Simulation summary

Task: estimate the r2SCAN+rVV10 result for FE Hf0.5Zr0.5O2(111) (Pca2_1) between (111)-oriented platinum plates with no voltage across them (6 cation planes thick, ordered alloy, fcc Pt strained to fit the film, abrupt single-domain model, polarization counted from cubic fluorite, with 1/2 O added and 1/2 H added for each outermost cation at its top interface, polarized toward the top interface) (remark: not checked against measurements; an electrode reconstructed).
Answer: out-of-plane polarization Pz of the film's central structure, evaluated at zero field with cubic fluorite as the reference 36.0 μC cm⁻², D at the film center 36.8 μC cm⁻² and out-of-plane strain at the film center relative to bulk with the same in-plane lattice parameters -0.3 %